Simulation summary

NbAs2 [No. 12], +1% biaxial strain parallel to (001) by r2SCANh+SOC (remark: doubtful) -> calculated direct gap Eg,dir 0.380 eV
HfSc3Co2 [No. 42] by CHGNet 0.3.0 (machine-learned potential) -> average volume per atom 18.4 Å3/atom